amorphous In-Ga-Zn oxide (In:Ga:Zn = 1:1:2), O atom (of those within 4 Å) whose 1s level changes most at an O vacancy (charge +2) by LAK on r2SCAN geometries (remark: such values missed their lab check; a learned potential made the glass; some sites aren't minima in HSE06; most sites include a lasting rearrangement of the glass) => size of the quadrupole coupling C_Q of ¹⁷O (mean over 19 sites) 3.07 MHz, size of the quadrupole coupling C_Q of ¹⁷O (lowest of 19 sites) 1.43 MHz, size of the quadrupole coupling C_Q of ¹⁷O (highest of 19 sites) 6.03 MHz, scatter (1σ) of the size of the quadrupole coupling C_Q of ¹⁷O (over 19 sites) 1.22 MHz, size of the quadrupole coupling C_Q of ¹⁷O (mean over the 3 sites where it's bonded to 1 Ga and 3 Zn) 2.37 MHz, size of the quadrupole coupling C_Q of ¹⁷O (mean over the 5 sites where it's bonded to 1 In, 1 Ga and 2 Zn) 2.70 MHz
TaN (P-6m2), WC-type structure, in tension along [0001], other stresses relaxed by PBEsol (remark: not checked against measurements; in r2SCAN an instability sets in before the peak) => engineering tensile strain at the peak stress 32.5 %
MoSi2 (molybdenum disilicide) (I4/mmm, tetragonal), zinc at an interstitial site by optB86b-vdW on r2SCAN geometries (remark: not checked against measurements; may not be converged with the cell's size) => solution energy (against bulk Zn) 4.51 eV
vacant O site near the interface of orthorhombic-phase Hf0.5Zr0.5O2(100) on amorphous SiO2, 5.0 Å into the amorphous SiO2 from interface 1, total charge 0, reaction: Si-Si + H2 → Si-H + H-Si by HISS (remark: one path at one site in one model; may include a change elsewhere in the stack; not checked against measurements) => forward barrier 2.23 eV, reverse barrier 3.03 eV, reaction energy (final less initial state) -0.79 eV
a-Ga-Zn-O (cation ratio Ga:Zn = 1:1), Zn atom (neighbours O at 2.00, 2.13, 2.14 and 2.24 Å; nearest metal Zn at 2.81 Å; 1.55 Å from the defect) with the most spin in its sphere at an O vacancy (charge +1; the missing O was bonded to 1 Ga and 3 Zn; nearest metals Zn at 1.6 Å, Zn at 1.7 Å, Zn at 2.4 Å, Ga at 3.1 Å and Ga at 3.3 Å) by HSE06 on r2SCAN geometries (remark: not checked against measurements; a learned potential made the glass; the isotropic part lacks core polarization; this form is never the stable one in HSE06) => isotropic ⁶⁷Zn hyperfine coupling 347 MHz, principal ⁶⁷Zn hyperfine value (smallest in size) 337 MHz, principal ⁶⁷Zn hyperfine value (middle in size) 337 MHz, principal ⁶⁷Zn hyperfine value (largest in size) 368 MHz
InGaZnO4 (IGZO) (P2/m, monoclinic), pair made of substitutional aluminum on the zinc site and a vacant indium site, Ga and Zn ordered in rows, charge -1, spin 1/2, on the In site with 6 O at a mean 2.19 Å, about Cs symmetry, nucleus: Ga with 5 O at 1.85 to 2.16 Å, 4.63 Å from the atom with the most spin, mean of 2 alike by PBEsol on HSE06 geometries => quadrupole coupling eQVzz/h of ⁶⁹Ga -16.7 MHz, net spin on the atom (in its Voronoi cell) 0.000 electrons
Si dangling bond (backed by two O and one Ge) near the interface of SiO2 on Ge(001), 1.1 Å into the amorphous SiO2 from interface 2, total charge 0, reaction: Si-H → bare Si + H in a nearby bond by RPBE + transition-state theory with a kT/h prefactor (remark: one path at one site in one model; a route with other bond changes is lower; the same calculation in HSE06 missed its lab check) => log10 of the zero-point-corrected forward rate per second (at 125 °C) -24.9, log10 of the zero-point-corrected forward rate per second (at 400 °C) -9.2, log10 of the zero-point-corrected reverse rate per second (at 125 °C) 1.9, log10 of the zero-point-corrected reverse rate per second (at 400 °C) 6.7
α-cristobalite SiO2(101) slab with single (Q3) silanols at a coverage of 4.9 nm⁻², O atom (in C4H10AlO4; bonded to C and O; accepting an H bond from O) of the adsorbed product of the step O-AlMe(OiPr)* + O3 → O-Al(OiPr)(OOOMe)* (earlier: AlMe2(OiPr) monomer binds at O-H and loses Me as CH4), 0.61 nm⁻² coverage by r2SCAN ΔSCF on r2SCAN+rVV10 geometries (remark: not checked against measurements; the product may have lower forms) => initial-state part of the O 1s shift (relative to O bonded to O in gaseous O3) -0.24 eV
excess Cu atom in non-crystalline SiO2, q = 0, cell-to-cell mean by HSE06 on r2SCAN geometries (remark: not checked against measurements; a learned potential made the glass) => barrier to migrate 10 Å from its lowest site 0.51 eV
elementary step SiH3SiH* + * → SiH3* + SiH* on Si-terminated CoSi2(111) by rev-vdW-DF2 (remark: this method missed its lab check; an earlier saddle may be higher) => activation barrier from the adsorbed reactant 0.43 eV
heavily indium-doped 3C-SiC (F-43m, doping concentration 1.8×10²¹ cm⁻³, 3.7% C-site substitution), periodic charge-neutral doping, pristine r2SCAN lattice constants, SOC not included by LAK on r2SCAN geometries (remark: not checked against measurements) => theoretical mean energy of the majority-spin In p level in the gap (above the valence band edge) 1.70 eV, theoretical bottom of the majority-spin In p level in the gap (above the valence band edge) 0.84 eV, theoretical top of the majority-spin In p level in the gap (above the valence band edge) 2.31 eV, filling of the majority-spin In p level in the gap 99 %, share on In of the majority-spin In p level in the gap 32 %
polar o-HfO2 co-doped with cation-site V (3.12%) and anion-site N (1.56%), zero stress, single Hf31VO63N SQS, single domain, axis 1 ∥ long axis, axis 3 ∥ P (fluorite reference) by r²SCAN (remark: not checked against measurements) => elastic constant C44 93 GPa, elastic constant C55 84 GPa, elastic constant C66 129 GPa
step in which adsorbed CH2CCH and adsorbed O react to give adsorbed CH2CC and adsorbed OH on Ir(211) by harmonic transition-state theory on RPBE//rev-vdW-DF2 => log10 of the forward rate constant in s⁻¹ (200 °C, per site at unit coverages) -4.9, log10 of the forward rate constant in s⁻¹ (300 °C, per site at unit coverages) -1.8, log10 of the forward rate constant in s⁻¹ (400 °C, per site at unit coverages) 0.5, log10 of the backward rate constant in s⁻¹ (300 °C, per site at unit coverages) -3.8
hydroxylated monoclinic ZrO2(-111), with 4.5 bridging OH per nm², bis(ethylcyclopentadienyl)ruthenium adsorbed on a full inhibitor layer of (dimethylamino)trimethylsilane (bound by SiMe3(NMe2) + H* → SiC3H9* + C2H7N; 3.0 per nm²), less one molecule per cell,, 1.33 nm² cell by rev-vdW-DF2//r2SCAN+rVV10 (remark: not checked against measurements) => molecular adsorption energy (negative if bound) -0.80 eV
Te_S point defect in suspended monolayer 2H-MoS2 by r2SCAN+rVV10 (remark: a lower bound, as the guest's own compounds aren't counted; not checked against measurements) => formation energy when neutral (Mo-rich, with Te from solid Te) -0.26 eV, formation energy when neutral (S-rich, with Te from solid Te) 1.13 eV
Sn_2 on clean AlN(10-10), lowest-energy structure found, unreacted with the surface by HSE06+D3(BJ)//r2SCAN+rVV10 (remark: the same calculation in r2SCAN+rVV10 missed its lab check) => binding energy per atom against isolated adatoms (positive if bound) 0.32 eV, energy to detach one atom as an isolated adatom 0.65 eV, binding energy per atom against free atoms (positive if bound) 3.24 eV